Calculated properties

Within PBE+D3(BJ), a nanosheet of SnBeS2 [Cm] (layer count 3) (remark: doubtful) is found to have an ionization potential of 6.00 eV.